Simulation summary

Ru(0001) fully covered with fcc-site H, surface Ru atom (bonded to 3 H and 9 Ru, and to N of the adsorbate; 0.1 Å above the adsorbate-free surface's top heavy atom) beside intact adsorbed 1,2,4-triazole, at a coverage of 0.99/nm²; r²SCAN ΔSCF on r²SCAN+rVV10 geometries (remark: its lab check passed, but had no case like this); Ru 3d5/2 binding energy (referenced to the Fermi level, calibrated to one measured line): 279.96 eV; Ru 3d5/2 CLS relative to the substrate component: -0.03 eV; initial-state contribution to the Ru 3d5/2 core-level shift relative to the substrate peak: 0.06 eV; final-state contribution to the Ru 3d5/2 core-level shift relative to the substrate peak: -0.09 eV